{"compound": "rhombohedral MgBi2S4", "space_group": "R-3m, rhombohedral", "method": "r2SCAN+rVV10", "hole mass (in the ab plane) [m_e]": 1.1, "hole mass (along c) [m_e]": 0.65}
{"compound": "Pr5Ru2O12", "space_group": "C2/m", "method": "HSE06", "remark": "4f levels left out", "calculated least direct gap [eV]": 1.95}
{"compound": "Sc(SeH)Se", "space_group": "Pmn21", "method": "r2SCAN+rVV10", "electron mass (along c) [m_e]": 0.53, "electron mass (along a) [m_e]": 1.3, "electron mass (along b) [m_e]": 6.3}
{"compound": "tetragonal IrCo2Fe", "space_group": "P4/mmm, tetragonal", "method": "r2SCAN", "shear modulus [GPa]": 84.0, "Young's modulus [GPa]": 224, "Poisson ratio": 0.34, "density [g/cm³]": 12.3, "hydrostatic bulk modulus [GPa]": 228, "universal anisotropy index": 4.4}